compound & symmetry & case & functional & result \\
\hline
BrCl3CsOV & P1 & -2% biaxial strain in the (100) plane & AM05 & theoretical smallest direct gap 0.841 eV \\
ordered In0.5Ga0.5S0.75Se0.25 & R3m & -1% biaxial strain in the (0001) plane & HSE06+D3(BJ) & theoretical smallest direct gap 1.882 eV; energy relative to the unstrained structure 1.765 meV/atom; half-trace of the in-plane stress tensor (compression negative) -1.213 GPa \\